Calculated properties

r2SCAN predicts that Ti4SiAsN2 (space group P-6m2) has an imaginary part of the dielectric constant due to interband transitions at 0.5 eV of 61, an imaginary part of the dielectric constant due to interband transitions at 0.75 eV of 45, an imaginary part of the dielectric constant due to interband transitions at 1 eV of 37, an imaginary part of the dielectric constant due to interband transitions at 1.25 eV of 35, an imaginary part of the dielectric constant due to interband transitions at 1.5 eV of 24 and an imaginary part of the dielectric constant due to interband transitions at 2 eV of 28.

r2SCAN gives UCr2Si2 (space group I4/mmm) an imaginary part of the dielectric constant due to interband transitions at 0.5 eV of 13, an imaginary part of the dielectric constant due to interband transitions at 0.75 eV of 31, an imaginary part of the dielectric constant due to interband transitions at 1 eV of 26, an imaginary part of the dielectric constant due to interband transitions at 1.25 eV of 22, an imaginary part of the dielectric constant due to interband transitions at 1.5 eV of 19 and an imaginary part of the dielectric constant due to interband transitions at 2 eV of 22.

r2SCAN gives YNi2Tl (space group Pmma, no. 51) an imaginary part of the dielectric constant due to interband transitions at 3 eV of 13 and an imaginary part of the dielectric constant due to interband transitions at 5 eV of 6.4.

r2SCAN gives InRh2Te3 (space group P-3m1, no. 164) an imaginary part of the dielectric constant due to interband transitions at 3 eV of 12 and an imaginary part of the dielectric constant due to interband transitions at 5 eV of 6.8.

r2SCAN+rVV10 gives LaPtTe (space group C2/m, no. 12) an imaginary part of the dielectric constant due to interband transitions at 0.5 eV of 0.23, an imaginary part of the dielectric constant due to interband transitions at 0.75 eV of 1.9, an imaginary part of the dielectric constant due to interband transitions at 1 eV of 4.2, an imaginary part of the dielectric constant due to interband transitions at 1.25 eV of 6.6, an imaginary part of the dielectric constant due to interband transitions at 1.5 eV of 8.0 and an imaginary part of the dielectric constant due to interband transitions at 2 eV of 13.

r2SCAN gives TaNb2Ru5 (space group Pbam, no. 55) an imaginary part of the dielectric constant due to interband transitions at 0.5 eV of 67, an imaginary part of the dielectric constant due to interband transitions at 0.75 eV of 52, an imaginary part of the dielectric constant due to interband transitions at 1 eV of 39, an imaginary part of the dielectric constant due to interband transitions at 1.25 eV of 28, an imaginary part of the dielectric constant due to interband transitions at 1.5 eV of 29 and an imaginary part of the dielectric constant due to interband transitions at 2 eV of 34.

r2SCAN predicts that ZrRuRhGa (space group F-43m, no. 216) has an imaginary part of the dielectric constant due to interband transitions at 3 eV of 18 and an imaginary part of the dielectric constant due to interband transitions at 5 eV of 14.

r2SCAN+rVV10 gives La2SeS (space group R-3m, no. 166) an imaginary part of the dielectric constant due to interband transitions at 3 eV of 2.8 and an imaginary part of the dielectric constant due to interband transitions at 5 eV of 5.8.